Calculated properties

Q: What does r2SCAN give for substitutional mercury on the thallium site (Hg_Tl) in cubic Li3Te3Tl [Pm-3m, no. 221] (sublattice concentration 1/4) (remark: doubtful)?
A: The substitution energy is 0.29 eV.

Q: What does PBEsol give for substitutional gallium on the aluminum site (Ga_Al) in B2 AlNi (sublattice concentration 1/16)?
A: The substitution energy is 0.50 eV.